NH on F-terminated monoclinic HfO<sub>2</sub>(-111), 18.3 F per nm², molecular adsorption, coverage 0.76 nm⁻² / r²SCAN+rVV10 (remark: the surface is metastable, as it has a lower form; a bond of the surface opens) / shortest bond from adsorbate N to surface Hf 2.21 Å / shortest bond from adsorbate N to surface O 1.46 Å / largest change in N-H bond length on adsorption -0.018 Å